{"formula": "the reaction SiH2Cl2* → SiH2Cl* + Cl* on Si-terminated Mo3Si(110) precovered with 8.9 Cl per nm²", "case": "1.35 nm² cell", "xc": "optB88-vdW//rev-vdW-DF2", "remark": "the same calculation in rev-vdW-DF2 missed its lab check on clean surfaces' barriers; the layer rearranges into a higher form than its reference, and a lower one may exist; DFT didn't follow the whole path; it binds differently on the clean surface", "transition-state energy relative to that on the clean surface, both referenced to the gas phase [eV]": 3.89}